Calculated properties

We ran r2SCAN on LaPtCuGe₂ (space group P4/nmm) and found that its real part ε1 of the complex permittivity for 633 nm light is 1.2 and its imaginary part of the dielectric function at 633 nm is 14.
When Y₂ScZn (space group Imm2) is calculated with r2SCAN, the real part ε1 of the complex permittivity for 633 nm light is 0.72 and the imaginary part of the dielectric function at 633 nm is 16.
We ran r2SCAN on V₄AlSiC₂ (space group P6̄m2) and found that its real part ε1 of the complex permittivity for 633 nm light is 4.1 and its imaginary part of the dielectric function at 633 nm is 18.
We ran r2SCAN on HfFe₄Cu (space group F4̄3m) and found that its real part ε1 of the complex permittivity for 633 nm light is -4.8 and its imaginary part of the dielectric function at 633 nm is 22.
When RhPd2Zn5 (space group I4/mmm) is calculated with r2SCAN, the real part ε1 of the complex permittivity for 633 nm light is -8.9 and the imaginary part of the dielectric function at 633 nm is 14.
We ran r2SCAN on Sc₆PtSb₂ (space group P6̄2m) and found that its real part ε1 of the complex permittivity for 633 nm light is -0.03 and its imaginary part of the dielectric function at 633 nm is 12.
We ran r2SCAN+rVV10 on Nb₂MoTe₆ (space group C2/m) and found that its real part ε1 of the complex permittivity for 633 nm light is 14 and its imaginary part of the dielectric function at 633 nm is 12.
We ran r2SCAN on Mg3Rh3Ga (space group Cmmm) and found that its real part ε1 of the complex permittivity for 633 nm light is -2.7 and its imaginary part of the dielectric function at 633 nm is 17.
We ran r2SCAN on Ca3Pd2Sb3 (space group Cmcm) and found that its real part ε1 of the complex permittivity for 633 nm light is 7.3 and its imaginary part of the dielectric function at 633 nm is 14.
When LaYAl₄ (space group F4̄3m) is calculated with r2SCAN, the real part ε1 of the complex permittivity for 633 nm light is -4.0 and the imaginary part of the dielectric function at 633 nm is 28.
When Sc₆CO₅ (space group C2/m) is calculated with r2SCAN, the real part ε1 of the complex permittivity for 633 nm light is -6.9 and the imaginary part of the dielectric function at 633 nm is 1.8.
We ran r2SCAN on Ti₂CrPtN (space group P4/mmm) and found that its real part ε1 of the complex permittivity for 633 nm light is 6.9 and its imaginary part of the dielectric function at 633 nm is 20.
We ran r2SCAN on CaCu₅ (space group P6/mmm) and found that its real part ε1 of the complex permittivity for 633 nm light is -8.6 and its imaginary part of the dielectric function at 633 nm is 9.6.
When V₂WCr (space group Fm3̄m) is calculated with r2SCAN, the real part ε1 of the complex permittivity for 633 nm light is 4.3 and the imaginary part of the dielectric function at 633 nm is 29.
We ran r2SCAN on Ca₄PdCu (space group C2/c) and found that its real part ε1 of the complex permittivity for 633 nm light is -9.9 and its imaginary part of the dielectric function at 633 nm is 6.8.
When Cu₆Zn₅Si (space group Cmmm) is calculated with r2SCAN, the real part ε1 of the complex permittivity for 633 nm light is -6.7 and the imaginary part of the dielectric function at 633 nm is 13.
When Nb₄Rh₅Ir (space group P1̄) is calculated with r2SCAN, the real part ε1 of the complex permittivity for 633 nm light is 1.7 and the imaginary part of the dielectric function at 633 nm is 33.
When Nb₃AsSe₃ (space group P6₃/m) is calculated with r2SCAN, the real part ε1 of the complex permittivity for 633 nm light is 2.9 and the imaginary part of the dielectric function at 633 nm is 12.
When Ta₂Cu (space group I4/mmm) is calculated with r2SCAN, the real part ε1 of the complex permittivity for 633 nm light is -2.1 and the imaginary part of the dielectric function at 633 nm is 19.
We ran r2SCAN on GdNi3 (space group R-3m) and found that its real part ε1 of the complex permittivity for 633 nm light is -6.1 and its imaginary part of the dielectric function at 633 nm is 26.
When V3Cr2Au (space group P4/mmm) is calculated with r2SCAN, the real part ε1 of the complex permittivity for 633 nm light is 9.1 and the imaginary part of the dielectric function at 633 nm is 26.
We ran r2SCAN on LaZn₂Al (space group Amm2) and found that its real part ε1 of the complex permittivity for 633 nm light is -1.5 and its imaginary part of the dielectric function at 633 nm is 35.
When Ca₂AgSi (space group Fm3̄m) is calculated with r2SCAN, the real part ε1 of the complex permittivity for 633 nm light is -0.25 and the imaginary part of the dielectric function at 633 nm is 16.
We ran r2SCAN on In₅Bi (space group R32) and found that its real part ε1 of the complex permittivity for 633 nm light is -41 and its imaginary part of the dielectric function at 633 nm is 23.
When MnRhZn6 (space group P-6m2) is calculated with r2SCAN, the real part ε1 of the complex permittivity for 633 nm light is 0.49 and the imaginary part of the dielectric function at 633 nm is 16.
We ran r2SCAN on SrPd₂As₂ (space group I4/mmm) and found that its real part ε1 of the complex permittivity for 633 nm light is -2.9 and its imaginary part of the dielectric function at 633 nm is 7.8.
We ran r2SCAN on Zr7Te (space group Fm-3m) and found that its real part ε1 of the complex permittivity for 633 nm light is -3.1 and its imaginary part of the dielectric function at 633 nm is 21.
When NbMnRuAl (space group F4̄3m) is calculated with r2SCAN, the real part ε1 of the complex permittivity for 633 nm light is 9.7 and the imaginary part of the dielectric function at 633 nm is 23.
We ran r2SCAN on FeRhPt₂ (space group P4/mmm) and found that its real part ε1 of the complex permittivity for 633 nm light is -12 and its imaginary part of the dielectric function at 633 nm is 32.
We ran r2SCAN on Nb10Si3B3 (space group Fmm2) and found that its real part ε1 of the complex permittivity for 633 nm light is 4.7 and its imaginary part of the dielectric function at 633 nm is 22.
We ran r2SCAN on La₂Ni₇Al₃ (space group P2/m) and found that its real part ε1 of the complex permittivity for 633 nm light is -6.8 and its imaginary part of the dielectric function at 633 nm is 17.
When Cu₅Au₄Zn (space group C2/m) is calculated with r2SCAN, the real part ε1 of the complex permittivity for 633 nm light is -11 and the imaginary part of the dielectric function at 633 nm is 6.0.